First-principles data

[HSE06] Ge₂SSe, 2D sheet, biaxially strained in plane by +1%: calculated energy gap = 1.60 eV